Computed values

HfZr2Pd in P4/mmm
functional: r²SCAN
bulk modulus B_0: 121 GPa

Ca₃Cd₂In in #65
functional: r²SCAN
interband contribution to ε_2 at 3 eV: 6.4
interband contribution to ε_2 at 5 eV: 3.2

F₃Mn₂O in #63
functional: r2SCAN+U
O local moment: -0.05 Bohr magnetons

B₂CeNiRu₂ in #65
functional: r²SCAN
enthalpy of formation: -0.58 eV/atom

C₂CuO₆Pb in #2
functional: r2SCAN shifted to the HSE06 gap
direct absorption onset at α = 1 μm⁻¹: 3.58 eV
theoretical excess of the optical onset over the energy gap: 0.09 eV
direct absorption onset at α = 10 μm⁻¹: 4.08 eV
α at 589 nm (direct transitions only): 0.00 per μm
maximum theoretical PV efficiency for a 0.5-micrometer-thick absorber (direct absorption only): 1.0 %

C₄N₆Pb in #62
functional: r²SCAN
electron effective mass along [010]: 1.6 mₑ
m_e* along a: 16 mₑ

AgPo₂Sc in #164
functional: r2SCAN+rVV10
V/N: 28.2 Å³ per atom

La₂NiP₄Pt₃ in #115
functional: HSE06
theoretical VBM–CBM gap: 0.00 eV

niobium triiodide in #12
functional: r2SCAN+rVV10
bulk modulus B_0: 14 GPa

Al₂AuIr₂MnTi₂ in #115
functional: r²SCAN
bulk modulus B_0: 213 GPa

InLi₅Se₄ in #59
functional: r²SCAN
mean net atomic charge of Li from Bader analysis: 0.89 e
mean net atomic charge of In from Bader analysis: 1.13 e
mean net atomic charge of Se from Bader analysis: -1.39 e

Bi₂CaO₄ in #74
functional: r²SCAN
elastic constant C11: 154 GPa
elastic constant C12: 97.5 GPa
elastic constant C13: 87.0 GPa
elastic constant C22: 129 GPa
elastic constant C23: 97.7 GPa
elastic constant C33: 149 GPa

Ba₂Mg₃Zn₂ in #12
functional: r²SCAN
elastic constant C46: 1.8 GPa

Cu₂Dy₂In in #127
functional: r²SCAN
interband contribution to ε_2 at 3 eV: 12
interband contribution to ε_2 at 5 eV: 5.9

La₂N₅TiV in #36
functional: r²SCAN
V/N: 13.6 Å³ per atom

AcN₆W₂Y in #15
functional: r²SCAN
valence-band separation E_v1 − E_v2: 0.22 eV